{"compound": "Cu2GaBS4", "space_group": "I-4", "system": "+3% uniaxial strain along [100]", "method": "DFT-PBEsol", "ΔE vs. the undeformed cell [meV/atom]": 3.915, "axial stress under uniaxial loading (tensile positive) [GPa]": 2.673}
{"compound": "rhombohedral perovskite BiAlO3", "system": "strained +6.75% in shear between [1-100] and [11-20]", "method": "PET-MAD-S 1.6 (machine-learned potential)", "ΔE vs. the undeformed cell [meV/atom]": 15.78, "shear stress σs [GPa]": 6.761}
{"compound": "TaNbCo6", "space_group": "Fm-3m", "system": "+2% biaxial strain in the (110) plane", "method": "PET-OMat-S (machine-learned potential)", "ΔE vs. the undeformed cell [meV/atom]": 12.20, "average of the two in-plane principal stresses (tension taken as positive) [GPa]": 7.747}
{"compound": "Zr3GeO8", "space_group": "I-42m", "system": "under biaxial strain of +1% in the (110) plane", "method": "DFT-PBEsol", "ΔE vs. the undeformed cell [meV/atom]": 2.299, "average of the two in-plane principal stresses (tension taken as positive) [GPa]": 3.333}
{"compound": "GST-124", "space_group": "R3m", "system": "under biaxial strain of +2% in the (0001) plane", "method": "rVV10", "ΔE vs. the undeformed cell [meV/atom]": 5.378, "average of the two in-plane principal stresses (tension taken as positive) [GPa]": 1.266}
{"compound": "PbCd3Se3Te", "space_group": "Pmm2", "system": "+3% biaxial strain in the (010) plane", "method": "DFT-PBEsol", "ΔE vs. the undeformed cell [meV/atom]": 9.002, "average of the two in-plane principal stresses (tension taken as positive) [GPa]": 1.542}
{"compound": "delafossite YCuO2", "space_group": "R-3m", "system": "+2% uniaxial strain along [11-20]", "method": "DFT-PBEsol", "ΔE vs. the undeformed cell [meV/atom]": 2.718, "axial stress under uniaxial loading (tensile positive) [GPa]": 2.881}
{"compound": "LuInSe2", "space_group": "R3m", "system": "(0001)-plane biaxial strain: +1%, cell clamped out of plane", "method": "DFT-PBEsol", "ΔE vs. the undeformed cell [meV/atom]": 1.525, "average of the two in-plane principal stresses (tension taken as positive) [GPa]": 0.913}
{"compound": "D022 VPd3", "space_group": "I4/mmm", "system": "under biaxial strain of +2% in the (001) plane", "method": "MACE-MPA-0 (machine-learned potential)", "ΔE vs. the undeformed cell [meV/atom]": 7.197, "average of the two in-plane principal stresses (tension taken as positive) [GPa]": 3.647}
{"compound": "Ga2AlAs3", "space_group": "P3m1", "system": "(0001)-plane biaxial strain: +3.6%, cell clamped out of plane", "method": "DFT-PBEsol", "ΔE vs. the undeformed cell [meV/atom]": 29.65, "average of the two in-plane principal stresses (tension taken as positive) [GPa]": 5.344}
{"compound": "Ga5PAsSb3", "space_group": "R3m", "system": "+1.5% uniaxial strain along [11-20], other dimensions held", "method": "DFT-r2SCAN", "ΔE vs. the undeformed cell [meV/atom]": 1.887, "axial stress under uniaxial loading (tensile positive) [GPa]": 1.568}
{"compound": "Be4CdTe5", "space_group": "I-4m2", "system": "uniaxial [001] strain of -1.6%", "method": "GFN1-xTB (tight binding)", "ΔE vs. the undeformed cell [meV/atom]": 1.586, "axial stress under uniaxial loading (tensile positive) [GPa]": -1.328}
{"compound": "Cs2SeF2Cl4", "space_group": "I4/mmm", "system": "+2.25% uniaxial strain along [110], other dimensions held", "method": "r2SCAN+SOC", "ΔE vs. the undeformed cell [meV/atom]": 0.755, "axial stress under uniaxial loading (tensile positive) [GPa]": 0.362}
{"compound": "Ga2PSb", "space_group": "R3m", "system": "under biaxial strain of +2.4% in the (0001) plane", "method": "MACE-MPA-0 (machine-learned potential)", "ΔE vs. the undeformed cell [meV/atom]": 10.23, "average of the two in-plane principal stresses (tension taken as positive) [GPa]": 2.654}
{"compound": "CsRbAgSb", "space_group": "Ama2", "system": "under biaxial strain of +1.5% in the (001) plane", "method": "DFT-r2SCAN", "ΔE vs. the undeformed cell [meV/atom]": 1.994, "average of the two in-plane principal stresses (tension taken as positive) [GPa]": 0.515}
{"compound": "HfTi2SiC4", "space_group": "P3m1", "system": "under biaxial strain of +1.6% in the (0001) plane", "method": "TM", "ΔE vs. the undeformed cell [meV/atom]": 4.177, "average of the two in-plane principal stresses (tension taken as positive) [GPa]": 3.190}
{"compound": "Cu2B2S3Se", "space_group": "C2", "system": "under biaxial strain of -2% in the (001) plane", "method": "DFT-PBEsol", "ΔE vs. the undeformed cell [meV/atom]": 7.711, "average of the two in-plane principal stresses (tension taken as positive) [GPa]": -4.350}
{"compound": "3R-WSe2", "space_group": "R3m", "system": "+0.5% biaxial strain in the (0001) plane", "method": "PET-OMAD-S+D3(BJ) (machine-learned potential)", "ΔE vs. the undeformed cell [meV/atom]": 0.692, "average of the two in-plane principal stresses (tension taken as positive) [GPa]": 1.220}
{"compound": "Pb4CGe3", "space_group": "P-4m2", "system": "under biaxial strain of -1.5% in the (001) plane", "method": "MACE-MPA-0 (machine-learned potential)", "ΔE vs. the undeformed cell [meV/atom]": 2.052, "average of the two in-plane principal stresses (tension taken as positive) [GPa]": -0.759}
{"compound": "Ga2Al4PNAs4", "space_group": "Cm", "system": "strained +1.5% in shear between [001] and [010]", "method": "DFT (LDA)", "ΔE vs. the undeformed cell [meV/atom]": 0.736, "shear stress σs [GPa]": 0.808}
{"compound": "spinel cadmium indium oxide", "space_group": "Fd-3m", "system": "under biaxial strain of -1.2% in the (111) plane", "method": "SOGGA11", "ΔE vs. the undeformed cell [meV/atom]": 3.229, "average of the two in-plane principal stresses (tension taken as positive) [GPa]": -2.570}
{"compound": "layered lithium cobaltate", "system": "uniaxially strained by +3.6% along [1-100], zero transverse strain", "method": "r2SCAN+rVV10", "ΔE vs. the undeformed cell [meV/atom]": 12.38, "axial stress under uniaxial loading (tensile positive) [GPa]": 13.68}
{"compound": "Nb2PtAl3", "space_group": "Cmmm", "system": "under biaxial strain of +2% in the (001) plane", "method": "PET-OMAD-S (machine-learned potential)", "ΔE vs. the undeformed cell [meV/atom]": 8.542, "average of the two in-plane principal stresses (tension taken as positive) [GPa]": 4.351}
{"compound": "PNO", "space_group": "Cc", "system": "+1% biaxial strain in the (001) plane", "method": "DFT-r2SCAN", "ΔE vs. the undeformed cell [meV/atom]": 0.329, "average of the two in-plane principal stresses (tension taken as positive) [GPa]": 0.828}
{"compound": "InGaAlN3", "space_group": "P3m1", "system": "uniaxial [0001] strain of -1%", "method": "DFT-r2SCAN", "ΔE vs. the undeformed cell [meV/atom]": 1.397, "axial stress under uniaxial loading (tensile positive) [GPa]": -3.470}
{"compound": "CaGaAlSe2S2", "space_group": "P21", "system": "under biaxial strain of +1.6% in the (010) plane", "method": "DFT-PBEsol", "ΔE vs. the undeformed cell [meV/atom]": 4.097, "average of the two in-plane principal stresses (tension taken as positive) [GPa]": 1.667}
{"compound": "CsSnGaF6", "space_group": "P1", "system": "uniaxial [001] strain of -3.6%", "method": "DFT-PBEsol", "ΔE vs. the undeformed cell [meV/atom]": 1.036, "axial stress under uniaxial loading (tensile positive) [GPa]": -0.488}
{"compound": "zinc-blende aluminium nitride", "system": "uniaxial [111] strain of -1%", "method": "MEAM (force field)", "ΔE vs. the undeformed cell [meV/atom]": 0.840, "axial stress under uniaxial loading (tensile positive) [GPa]": -2.573}
{"compound": "Mg2SiO4", "space_group": "Fd-3m", "system": "-1.2% biaxial strain in the (001) plane", "method": "MACE-MPA-0+D3(BJ) (machine-learned potential)", "ΔE vs. the undeformed cell [meV/atom]": 3.066, "average of the two in-plane principal stresses (tension taken as positive) [GPa]": -4.422}
{"compound": "Ba3In2O6", "space_group": "I4/mmm", "system": "under biaxial strain of +2% in the (110) plane", "method": "BEEF-vdW", "ΔE vs. the undeformed cell [meV/atom]": 7.206, "average of the two in-plane principal stresses (tension taken as positive) [GPa]": 3.266}
{"compound": "CuAu-type copper indium selenide", "system": "under biaxial strain of -1.5% in the (001) plane", "method": "DFT-PBEsol", "ΔE vs. the undeformed cell [meV/atom]": 2.319, "average of the two in-plane principal stresses (tension taken as positive) [GPa]": -1.008}
{"compound": "orthorhombic BeSiN2", "space_group": "Pna21", "system": "+0.8% biaxial strain in the (001) plane", "method": "DFT-r2SCAN", "ΔE vs. the undeformed cell [meV/atom]": 1.990, "average of the two in-plane principal stresses (tension taken as positive) [GPa]": 4.707}